Simulation summary

Nb3Se6V (P6322, No. 182) by r2SCAN+SOC => magneto-crystalline anisotropy energy density K_MCA 0.059 MJ/m³, anisotropy energy E_ani 0.075 meV per magnetic atom, total spin magnetisation (μ₀M_spin) 0.12 T
CoRuScSn (F-43m, No. 216) by DFT-r2SCAN => electronic density of states at the Fermi level N(EF) 0.18 per eV per atom
Ba3Ir4Sn4 (I-43m, No. 217) by DFT-r2SCAN => Fermi-level density of states g(EF) in the presence of SOC 0.62 per eV per atom
CGeSbY4 (Cmcm, No. 63) by DFT-r2SCAN => Im ε_inter at ħω = 0.5 eV 26, Im ε_inter at ħω = 0.75 eV 20, Im ε_inter at ħω = 1 eV 14, Im ε_inter at ħω = 1.25 eV 10, Im ε_inter at ħω = 1.5 eV 9.3, Im ε_inter at ħω = 2 eV 12